Simulation summary

r²SCAN+rVV10 predicts that Cs9GaO4 in No. 140 has an E_hull of 0.0 meV atom⁻¹ and a cohesive energy per atom of 2.73 eV per atom.
r²SCAN+rVV10 predicts that Sr5BiAs2 in I4/mcm has a number of 4p electrons per arsenic atom in filled states of 5.0 and an occupied As 4p band centre relative to the VBM of -1.88 eV.
r²SCAN + SOC gives V3Ru4Ge in No. 166 a magnetocrystalline anisotropy coefficient of 0.18 MJ/m³, a magnetic anisotropy ΔE of 0.12 meV per magnetic atom, an anisotropy field of 2.2 T, a hardness parameter κ of 2.30 and a theoretical (BH)_max of 8 kJ/m³.
r2SCAN predicts that Li2MgPaS4 in I-4m2 has an electric field gradient V_zz at Mg of -0.80 ×10²¹ V/m², a η of the EFG at Mg of 0.00, a magnitude of the Mg quadrupole coupling constant of 3.84 MHz and a position of the highest-frequency peak in the magnesium NQR spectrum of 1.15 MHz.
r2SCAN predicts that Ba5Si2As in No. 140 has an atomic volume of 36.8 Å³/atom.
HSE06 gives Fe2PaO4 in No. 12 a max abs(m) in Fe atomic spheres of 3.31 μB.
r2SCAN predicts that VPd4Al in No. 123 (remark: With all its spins parallel, the crystal lies 53 meV per spin above this order in r2SCAN, which is far more than in the model. So its spins don't follow the model, and none of these values can be relied on) has a Θ_CW of 63 K.
r²SCAN with hybrid band edges gives amorphous Sc0.9B0.1O1.5 on 4H-SiC (remark: a learned potential made the glass; this method failed a lab check: barrier for electrons) a conduction band offset (barrier for electrons) of 0.736 eV.
HSE06 + SOC predicts that TaNiTe5 in No. 63 has an intrinsic thermopower at 300 K with a scattering rate proportional to the density of states of -2 μV/K, an intrinsic thermopower at 600 K with a scattering rate proportional to the density of states of 2 μV/K and an intrinsic thermopower at 900 K with a scattering rate proportional to the density of states of -1 μV/K.
r2SCAN gives ZnSnAsP in Cc a √⟨u_a²⟩ of As at 298 K of 0.090 Å, an RMS atomic displacement (As, b axis, 298 K) of 0.090 Å, a u_rms,∥c(As, 298 K) of 0.091 Å, a √⟨u_a²⟩ of P at 298 K of 0.090 Å, an RMS atomic displacement (P, b axis, 298 K) of 0.090 Å and a u_rms,∥c(P, 298 K) of 0.089 Å.
r²SCAN + SOC predicts that VRu3P2 in No. 26 has an orbital contribution to the V magnetic moment with spins oriented along the a axis of 0.007 μB and an orbital moment of V for c-axis magnetisation of 0.004 μB.
r²SCAN+rVV10 gives orthorhombic SrSnO3 (001)/orthorhombic P (010) an ideal work of separation (W_sep) of 0.55 J/m^2 and an interface dipole potential step ΔV of 0.11 eV.
r2SCAN gives Ba4AgP in No. 123 a m(Ag) of -0.10 μB.
r2SCAN predicts that ScNi2IrB in No. 123 has an electric field gradient V_zz at Ir of -24.3 ×10²¹ V/m², a η of the EFG at Ir of 0.00, a magnitude of the Ir quadrupole coupling constant of 479 MHz and a position of the highest-frequency peak in the iridium NQR spectrum of 239 MHz.
r2SCAN predicts that Rb2MnIr3O12 in No. 166 has a N(E_F) including spin-orbit coupling of 0.41 per eV per atom.
HSE06 + SOC predicts that Ag4CdGe2S7 in Cc has an intrinsic thermopower at 900 K with a scattering rate proportional to the density of states of -997 μV/K.
r²SCAN + SOC predicts that FeCo5 in No. 164 has a magnetocrystalline anisotropy coefficient of -0.0076 MJ/m³ and a magnetic anisotropy ΔE of -0.0005 meV per magnetic atom.
r²SCAN with HSE06 band edges predicts that La(Ba) in BaSr2AlO4F in No. 140 (under the most favorable growth conditions for the defect) (remark: further charges may be stable) has a formation energy with the Fermi level at midgap of -0.25 eV.
r²SCAN+rVV10 gives Ba6AgBi2I3 in C2/m a formation energy of -1.33 eV per atom.
r²SCAN + SOC predicts that MnRhPd2 in No. 123 has an orbital moment of Mn for c-axis magnetisation of 0.019 μB, an orbital moment of Rh for c-axis magnetisation of 0.003 μB, an orbital contribution to the Mn magnetic moment with spins oriented along the a axis of 0.016 μB and an orbital contribution to the Rh magnetic moment with spins oriented along the a axis of 0.015 μB.
r2SCAN gives SnV4O12 in No. 5 (at a temperature of 300 K) a phonon frequency below which 50% of the heat is carried of 48 cm⁻¹.
r²SCAN shifted to the HSE06 gap predicts that KLuFeS3 in No. 8 has a static refractive index n(0) of 2.29, a high-frequency relative permittivity of 5.29, a 589 nm refractive index of 2.38, a long-wavelength birefringence of 0.543, a double refraction for 589 nm light of 0.693 and a direct-transition absorption onset at α = 1 × 10⁴ cm⁻¹ of 1.87 eV.
r2SCAN gives V2MoPt8 in No. 12 a η of the EFG at Mo of 0.08.
r²SCAN with HSE06 band edges gives Au/InAs (001) (remark: this method failed a lab check: a barrier's change between two contacts on one III–V crystal; this method failed a lab check: a barrier's change between two nitrides or other such compounds on Si or Ge) an n-type Schottky barrier height of -0.33 eV.
HSE06 predicts that CB electrons in SrGa12O19 in No. 194 has a Seebeck coefficient S at T = 600 K and doping concentration 1e+18 cm⁻³ of -424 μV/K, a Seebeck coefficient S at T = 600 K and doping concentration 1e+19 cm⁻³ of -232 μV/K and a Seebeck coefficient S at T = 600 K and doping concentration 1e+20 cm⁻³ of -80 μV/K.
r2SCAN gives Ti2RuIr in No. 123 an electric field gradient V_zz at Ir of 8.97 ×10²¹ V/m², a η of the EFG at Ir of 0.00, a magnitude of the Ir quadrupole coupling constant of 177 MHz and a position of the highest-frequency peak in the iridium NQR spectrum of 88.5 MHz.
r²SCAN+U predicts that Hg2PuF8 in No. 82 has an electric field gradient V_zz at Hg of 19.6 ×10²¹ V/m², a η of the EFG at Hg of 0.14, a magnitude of the Hg quadrupole coupling constant of 183 MHz and a position of the highest-frequency peak in the mercury NQR spectrum of 91.9 MHz.
r²SCAN + SOC gives Co2N in No. 58 a magnetocrystalline anisotropy coefficient of 0.71 MJ/m³ and a magnetic anisotropy ΔE of 0.061 meV per magnetic atom.
r²SCAN + SOC gives MnPdAs in P-62m an orbital moment of Mn for c-axis magnetisation of 0.007 μB, an orbital contribution to the Mn magnetic moment with spins oriented along the a axis of 0.008 μB and an orbital contribution to the Pd magnetic moment with spins oriented along the a axis of 0.007 μB.
DD-RSH-CAM gives Cl on S's site in Ba2TiS4 in Pnma (site 4c at 0.02 0.25 0.91) (remark: further charges may be stable) a (1+/0) level's depth below the conduction band minimum of 1.27 eV.
HSE06 + SOC predicts that PtGeSe3 in No. 12 has a ratio of electrical conductivity to relaxation time at 600 K without doping of 8.4e-06 ×10¹⁸ per Ω m s.
r²SCAN + SOC gives NaGdCr2O8 in I-4m2 a magnetocrystalline anisotropy coefficient of 0.046 MJ/m³ and a magnetic anisotropy ΔE of 0.046 meV per magnetic atom.